First-principles data

Task: estimate the r2SCAN+rVV10 result for Ga/Y co-doped zinc-blende AlN (4.17% Ga and 4.17% Y, as fractions of cation sites) (stress-free, one quasi-random Al44Ga2Y2N48 cell).
Answer: ECN of Al 4.0, average bond length l_av of Al 1.896 Å, ECN of Y 4.0, average bond length l_av of Y 2.178 Å, ECN of Ga 4.0 and average bond length l_av of Ga 1.952 Å

Task: estimate the r2SCAN+rVV10 result for aluminum-doped Hf₀.₂₅Zr₀.₇₅O₂, antipolar orthorhombic phase (Pbca), 6.25% of cation sites doped, 1.56% of oxygen sites vacant as compensation (stress-free, one quasi-random Zr23Hf7Al2O63 cell).
Answer: ECN of Al 4.8, average bond length l_av of Al 1.907 Å, ECN of Zr 6.7, average bond length l_av of Zr 2.143 Å, ECN of Hf 6.8 and average bond length l_av of Hf 2.131 Å